DFT results

According to DD-RSH-CAM, trigonal Ba$_{3}$Se$_{2}$Po [No. 164] has a calculated largest energy gap near the Fermi level of 2.609 eV and a calculated HOMO-LUMO gap of 2.609 eV.
At the DFT-r2SCAN level, substitutional As on the Si site (site 1 of 2) in orthorhombic Nb$_{2}$IrPdSi$_{2}$ [No. 26] (1/8 substitution) shows a cell length a of 3.798 Å, a unit-cell edge length b of 7.365 Å, a lattice parameter c of 6.442 Å, an average distance from the dopant site to its 9 nearest neighbors of 2.625 Å and a volume change per atom of 0.739 %.
At the SevenNet-0 (machine-learned potential) level, MgCdCu2O4 [Cmmm] (remark: doubtful: the cell's symmetry or starting geometry may have kept it from a lower structure) shows a ΔE$_{f}$ of -1.12 eV per atom.
According to DFT-r2SCAN, substitutional Hg on the In site (site 3 of 3) in tetragonal Au$_{4}$In$_{5}$Sn$_{3}$ [No. 121] (20% Hg doping) (remark: doubtful: the k-mesh, or the interpolation on it, may be too coarse) has a cell length a of 6.629 Å, a lattice parameter c of 13.20 Å and a volume change per atom of -0.354 %.
At the PET-OMat-S (machine-learned potential) level, the neutral Si vacancy (site 4 of 7) in orthorhombic Si$_{13}$C [No. 44] (28-atom cell, C-rich growth conditions) shows a defect formation energy of 3.23 eV.
At the MGGAC level, tetragonal RuNi$_{4}$ [No. 87] shows a N(E) within ~0.2 eV of E$_{F}$ of 1.334 states/eV per atom.
According to DFT-r2SCAN, monoclinic FeCoPt$_{2}$ [No. 8] has a magnetization M of 1.45 μB/atom.
According to DFT-PBEsol, the neutral N vacancy (site 1 of 3) in monoclinic YScN$_{2}$ [No. 5] (periodic cell with 36 atoms) has a calculated HOMO-LUMO gap of 0.000 eV.
According to r2SCAN+SOC, Sn substituting for Mg (12-fold site) in BaMg6Al2 [P4/mmm] (1 in 48) has a N(E) within ~0.4 eV of E$_{F}$ of 0.400 states/eV per atom.
According to HISS, a neutral S interstitial in orthorhombic HgZnSTe [No. 24] (periodic cell with 32 atoms) has a calculated largest energy gap near the Fermi level of 1.643 eV and a calculated HOMO-LUMO gap of 1.643 eV.
At the PET-MAD-S 1.6 (machine-learned potential) level, Ru8Si9Ge3 [C2] shows a bulk modulus B of 159 GPa.
At the DFT-HSE06 level, a (101) slab of tetragonal RhIn$_{2}$ [No. 140] (film 4.3 angstroms in thickness) (remark: doubtful: it includes the strain energy of another functional's geometry) shows a surface energy γ of 0.92 J/m2.
According to DFT-PBEsol, the neutral Pt vacancy in tetragonal RhPt$_{2}$ [No. 139] (27-atom cell, Pt-rich growth conditions) has a defect formation energy of 1.27 eV.
According to HSEsol, a (010) slab of monoclinic Fr$_{2}$Tl$_{3}$I$_{5}$ [No. 12] (film 7.6 angstroms in thickness) has a calculated electronic band gap of 3.28 eV.
According to DFT-HSE06, triclinic Ag$_{2}$Pd$_{4}$Al [No. 1] (remark: doubtful: it includes the strain energy of another functional's geometry) has a ΔE$_{f}$ of -0.41 eV per atom.
According to DFT-PBEsol, tetragonal LaAu$_{2}$In$_{2}$ [No. 139] has a N(E) within ~0.2 eV of E$_{F}$ of 0.524 states/eV per atom, a polycrystalline shear modulus in the Voigt-Reuss-Hill approximation of 23.13 GPa, a Young's modulus (Voigt–Reuss–Hill average) of 63.97 GPa, an elastic modulus C$_{11}$ of 107.9 GPa, an elastic modulus C$_{12}$ of 77.21 GPa and an elastic modulus C$_{13}$ of 81.44 GPa.
According to BEEF-vdW, substitutional Hg on the Zn site (site 2 of 3) in orthorhombic CsCdZn$_{3}$As$_{3}$ [No. 25] (1/12 substitution) has a calculated HOMO-LUMO gap of 0.032 eV.
At the DFT-PBEsol level, MgZn4Se4Te [Imm2] shows a calculated E$_{g}$ (direct) of 1.124 eV.
At the DFT-r2SCAN level, monoclinic SnGe$_{6}$Se$_{3}$Te$_{4}$ [No. 8] shows a calculated largest energy gap near the Fermi level of 0.553 eV and a calculated HOMO-LUMO gap of 0.553 eV.
According to DFT-r2SCAN, a (11$\bar{2}$0) slab of rhombohedral LaYAsSb [No. 160] (film 6.5 angstroms in thickness) has a surface energy γ of 1.20 J/m2.
According to DFT-r2SCAN, BaCa2Br6 [P-31m] has a V/N of 37.0 A^3/atom.
Measurements on Cr (Im-3m) find a work function of 4.6 eV (clean surface). At the DFT-r2SCAN level, the (311) surface of Cr [Im-3m] (6.4 Å film) shows a work function of 4.22 eV.
At the PET-OMat-S (machine-learned potential) level, a neutral Y-on-Zn antisite in YInZnS3 [Cmcm] (36-atom cell, from the pure elements) (remark: doubtful: the cell's symmetry or starting geometry may have kept it from a lower structure) shows a defect formation energy of -1.03 eV.
According to DFT-PBEsol, substitutional Te on the Cu site in tetragonal CuO [No. 131] (1/16 substitution) has a N(E) within ~0.4 eV of E$_{F}$ of 0.595 states/eV per atom.
At the DFT-r2SCAN level, the (10-10) surface of Sc2Rh3Ga [P-3m1] (7.6 Å film) shows a N(E) within ~0.2 eV of E$_{F}$ of 0.529 states/eV per atom.
At the DFT-r2SCAN level, substitutional Fe on the Ge site (6-fold site) in post-titanite CaGe$_{2}$O$_{5}$ (1/8 substitution) (remark: doubtful) shows a cell spin magnetic moment of 4 μB and a highest spin moment of any atom of 3.359 μB.
According to DFT-PBEsol, monoclinic Te$_{3}$SeO$_{8}$ [No. 5] (remark: doubtful) has a directional harmonic mean hole mass ⟨1/m$_{h}$*⟩⁻¹ of 2.125 m_0.
According to DFT-r2SCAN, the neutral Zr vacancy in tetragonal ZrInAl$_{2}$ [No. 119] (36-atom supercell, referenced to the pure elements) has a defect formation energy of 2.94 eV.
According to DFT-r2SCAN, the (100) surface of CaMnIrGe2 [I-4m2] (6.0 Å film) has a magnetization M of 0.75 μB/atom.
At the DFT-PBEsol level, a film with its surfaces parallel to the (100) planes of InP (roughly 14 Å in thickness, outermost P sites occupied by N) shows a ⟨d$_{NN}$⟩ of 2.377 Å, a thickness t measured between outermost atomic centres of 10.22 Å and a separation between a replacement atom and the closest atom in the rest of the thin film of 2.060 Å.
At the DFT-PBEsol level, orthorhombic In$_{2}$AlP$_{3}$ [No. 36] shows a V/N of 23.6 A^3/atom.
According to DFT-HSE06, a neutral Pd antisite on the vanadium site (next to 4 Pd and 4 V) in tetragonal V$_{2}$Pd [No. 129] (periodic cell with 24 atoms) has a N(E) within ~0.4 eV of E$_{F}$ of 0.621 states/eV per atom.